Computed values

* otherwise H-covered Si(110), gain peak (mostly the Si-H stretch of SiH bonded to three Si) in the infrared difference spectrum (after less before, reacting groups only, field normal to the surface, 20 cm-1 line width) of the step Cl* + H* → HCl(g) (at two bonded surface atoms (Si-Cl and Ge-H)), 1.3 nm² cell: r2SCAN+rVV10 (remark: the product may have lower forms) ω_harm 2140 cm⁻¹
* a-SiO2 (4.1 OH/nm²), band of the antisymmetric C-H stretch of CH2 bonded to C and Si (mixed with the antisymmetric C-H stretch of CH2 bonded to two C; one mode per cell) at the reacting site after the step O-H* + Si(nPr)Cl3 → O-Si(nPr)Cl2* + HCl, cell covering 1.5 square nanometres: rev-vdW-DF2 (remark: such values missed their lab check in r2SCAN+rVV10; one small patch, and a learned potential made the glass; the product may have lower forms) ω_harm 2975 cm⁻¹